| Formula | System | Theory | Remark | Lower limit of log10 of the uptake rate on Cu(111) over that on fluorinated SiO2 (150 °C) | Lower limit of log10 of the uptake rate on Cu(111) over that on fluorinated SiO2 (250 °C) | Lower limit of log10 of the uptake rate on Cu(111) over that on fluorinated SiO2 (350 °C) | Upper limit of log10 of the uptake rate on Cu(111) over that on fluorinated SiO2 (150 °C) | Upper limit of log10 of the uptake rate on Cu(111) over that on fluorinated SiO2 (250 °C) | Upper limit of log10 of the uptake rate on Cu(111) over that on fluorinated SiO2 (350 °C) |
|---|---|---|---|---|---|---|---|---|---|
| bare Cu(111) versus amorphous SiO2 with 4.1 F per nm² | initial uptake of (cyclopentadienyl)tris(dimethylamido)hafnium with no inhibitor, P_prec = 10 Pa | transition-state theory on r2SCAN+rVV10 (no better than guessing on published processes) | this method missed its lab check on sticking probabilities; first steps on ideal surfaces, not a film's selectivity; one patch of a glass that a learned potential made; the limits are for a further step that takes 1 s or no time; the slab has a lower form; this approach missed its lab check on selectivity; uptake on Cu(111) may be too high | 0.1 | 1.1 | 1.6 | 4.5 | 7.7 | 9.4 |